Calculated properties

According to PBEsol, Zn2In3MnS8 (space group R-3m, No. 166) has a ΔH_f of -0.63 eV/atom.
According to PET-MAD-S 1.6+D3(BJ) (machine-learned potential), AlIn3Se4 (space group Cm, No. 8) (P1 order with 0% unlike pairs) has a ΔH_f of -0.69 eV/atom.
According to PBEsol, SrMg2P2 (space group I4/mmm, No. 139) has a ΔH_f of -0.85 eV/atom.
According to HSE06, Mo2V2S3Te5 (space group P3m1) (remark: doubtful: it includes the strain energy of another functional's geometry) has a ΔH_f of -0.56 eV/atom.
At the AM05 level, bixbyite-type Ni2O3 (remark: doubtful: it includes the strain energy of another functional's geometry) shows a ΔH_f of -0.78 eV/atom. As measured, Ni2O3 (phase not stated) has a formation enthalpy of -489.5 kJ/mol.
According to PBEsol, Sc2InP (space group R-3m, No. 166) has a ΔH_f of -0.97 eV/atom.
At the PBEsol level, IrPt2Cu3 (space group Pmmm, No. 47) shows a ΔH_f of -0.01 eV/atom.
According to SG4, LiTaF6 (space group P42/mcm, No. 132) has a ΔH_f of -3.08 eV/atom.
According to PET-OMat-S (machine-learned potential), MgZn5S4Te2 (space group R3, No. 146) has a ΔH_f of -0.77 eV/atom.
At the PBEsol level, Cu7S5SeTe (space group R3m, No. 160) shows a ΔH_f of -0.15 eV/atom.
At the BEEF-vdW level, Fe6GaAl5 (space group Cmmm, No. 65) (spins ferromagnetic) shows a ΔH_f of -0.28 eV/atom.
At the RPA@r2SCAN level, HfInS2 (space group R-3m, No. 166) shows a ΔH_f of -1.30 eV/atom.
At the PET-OMat-S (machine-learned potential) level, WNb10 (space group C2/m, No. 12) shows a ΔH_f of 0.00 eV/atom.
According to PBEsol, 6H-SiC (space group P63mc, No. 186) (started as P63mc (form 2)) has a ΔH_f of -0.27 eV/atom. As measured, it has a formation enthalpy of -65.2 kJ/mol (6H, 298 K).
At the LDA level, CoRh3As4S4 (space group R3, No. 146) (remark: doubtful: it includes the strain energy of another functional's geometry) shows a ΔH_f of -0.75 eV/atom.
At the HSE06 level, Cd2STe (space group R3m, No. 160) (R3m order with 38% unlike pairs) shows a ΔH_f of -0.62 eV/atom.